Crystal, Symmetry, Theory, ΔHf [eV atom⁻¹]
Ba2CeO4, "P21/c, monoclinic", r2SCAN meta-GGA, -3.24
Cr2S15, "R3, rhombohedral", DFT (PBE), -0.17